Simulation summary

MoCd7Hg8Te8Se8 [P1]; r2SCAN+rVV10; formation energy per atom: -0.31 eV per atom
dysprosium orthoarsenate [I41/amd]; r2SCAN+rVV10; formation energy per atom: -2.70 eV per atom
intermetallic Ba2PtGa [R3m]; r2SCAN+rVV10; formation energy per atom: -0.68 eV per atom
sodium tantalum nickel selenide Na2TaNiSe4 [C2/c]; r2SCAN+rVV10; formation energy per atom: -0.89 eV per atom
HgPb3 [P4/mmm]; DFT-r2SCAN; formation energy per atom: 0.01 eV per atom
A15 Cr3Ge; DFT-PBEsol; formation energy per atom: -0.17 eV per atom
Mo2ThGe2C [P4/mmm]; r2SCAN+rVV10; formation energy per atom: -0.47 eV per atom
cesium phosphide CsP5 [Pmc21]; r2SCAN+rVV10; formation energy per atom: -0.33 eV per atom
zirconium palladium germanide ZrPd5Ge [P4/mmm]; DFT-r2SCAN; formation energy per atom: -0.71 eV per atom
titanium tantalum boride TiTa2B2 [P4/mbm]; DFT-r2SCAN; formation energy per atom: -0.73 eV per atom
MgAg2SiSe4 [Pc]; DFT-r2SCAN; formation energy per atom: -0.63 eV per atom
intermetallic TiRh5 [P4/mmm]; DFT-r2SCAN; formation energy per atom: -0.44 eV per atom
ordered Nb3In0.5Al0.5 [Pm-3]; DFT-r2SCAN; formation energy per atom: -0.14 eV per atom
copper manganese tungsten selenide Cu6MnWSe8 [F-43m]; r2SCAN+rVV10; formation energy per atom: -0.35 eV per atom
clinoenstatite (MgSiO3) [P21/c]; DFT-r2SCAN; formation energy per atom: -3.07 eV per atom; vs lab value: formation enthalpy -1548.5 kJ/mol (clinoenstatite, 298 K)
BeZn7Te8O32 [C2]; r2SCANh; formation energy per atom: -1.28 eV per atom
nickel cobalt vanadium oxide NiCoV4O12 [C2]; r2SCAN+U; formation energy per atom: -2.12 eV per atom
scandium titanium nitride Sc2TiN3 [P-3m1]; DFT-r2SCAN; formation energy per atom: -2.10 eV per atom
inverse perovskite InLa3N; r2SCAN+rVV10; formation energy per atom: -1.06 eV per atom
rock-salt ScAs [Fm-3m]; DFT-PBEsol; formation energy per atom: -1.42 eV per atom; vs lab value: formation enthalpy -65.2 kcal/mol (NaCl structure)
calcium lead sulfide Ca3PbS4 [Pmmm]; optB86b-vdW; formation energy per atom: -1.87 eV per atom
intermetallic CaPb2 [I41/amd]; r2SCAN+rVV10; formation energy per atom: -0.46 eV per atom
rhodium hafnium tungsten oxide Rh16HfW7O48 [Fmmm]; DFT-r2SCAN; formation energy per atom: -1.57 eV per atom
hafnium titanium zinc nitride HfTiZnN [Cmcm]; DFT-r2SCAN; formation energy per atom: -1.19 eV per atom